| Formula | Space group | Functional | Net magnetic moment [μB/atom] |
|---|---|---|---|
| tetragonal NZr₂ | P4₂/mnm, no. 136 | DFT-r2SCAN | 0.00 |
| monoclinic CaLaMn₂O₆ | P2₁/m, no. 11 | DFT-r2SCAN | 0.70 |
| orthorhombic BCuS₂ | Pca2₁, no. 29 | r²SCANh | 0.00 |
| monoclinic Fe₂O₅V | Cc, no. 9 | r²SCAN+U | 0.00 |
| orthorhombic CuFe₂Se₄ | Pban, no. 50 | r²SCAN+rVV10 | 0.00 |
| tetragonal Os₅Ta₃ | P4/mmm, no. 123 | DFT-PBE | 0.00 |
| monoclinic B₂O₉P₂Sr | C2, no. 5 | DFT-r2SCAN | 0.00 |
| cubic AuNbTi₂ | Fm3̄m, no. 225 | DFT-r2SCAN | 0.00 |
| tetragonal LaN₂Sc | P4/nmm, no. 129 | DFT-HSE06 | 0.00 |
| hexagonal GaKO₄Si | P6₃, no. 173 | DFT-PBE | 0.00 |
| orthorhombic B₂GeO₅ | C222₁, no. 20 | DFT-PBE | 0.00 |
| monoclinic ClF₇Ge₂ | Cm, no. 8 | r²SCAN+D4 | 0.00 |